Task: estimate the PBEsol ΔSCF on HSE06 geometries result for an added Al atom (bonded to 4 O at 1.74 to 1.85 Å; 1.3 Å into the orthorhombic Hf0.5Zr0.5O2 from the interface) at an O vacancy with 2 Al in place of Hf and Zr beside it (charge 0; 1.1 Å into the orthorhombic Hf0.5Zr0.5O2 from the interface) in a stack of orthorhombic Hf0.5Zr0.5O2(100) film on an amorphous SiO2 substrate (remark: atoms' shifts narrowly missed their lab check; one small model of the interface; the alloy is an ordered stand-in).
Answer: core-level Al 2p binding energy (from the valence band maximum of orthorhombic Hf0.5Zr0.5O2, calibrated to one measured line) 72.37 eV

Q: What does PBEsol ΔSCF on HSE06 geometries give for an added Al atom (bonded to 5 O at 1.81 to 2.00 Å; 1.3 Å into the amorphous In3GaZn2O8 from the interface) at Al on In's site with added H (charge +1; 0.6 Å into the amorphous In3GaZn2O8 from the interface) in a stack of amorphous In3GaZn2O8 with an amorphous HfO2 overlayer (remark: atoms' shifts narrowly missed their lab check; one small model of the interface)?
A: The Al 2p peak position (binding energy, amorphous In3GaZn2O8 VBM at zero, calibrated to one experimental peak) is 72.64 eV.